SrCa19 (space group #123) by r²SCAN -> atomic volume 43.8 Å³ per atom